{"formula": "amorphous SiO2 with 4.1 OH/nm²", "case": "gain peak (mostly the Si-O stretch of O bonded to Hf and Si; the lower in wavenumber of 2 such) in the infrared difference spectrum (after less before, reacting groups only, field normal to the surface, 20 cm-1 line width) of the step (O)2HfCl2* + H2O → (O)2HfCl(OH)* + HCl (earlier: HfCl4 binds at O-H and loses Cl as HCl, then the grafted group loses Cl as HCl to another O-H), 1.5 nm² cell", "xc": "r²SCAN+rVV10", "remark": "not checked against measurements; one small patch, and a learned potential made the glass; the product may have lower forms", "infrared intensity gained (per cell, as that of one line of the same height) [km/mol]": 9.8}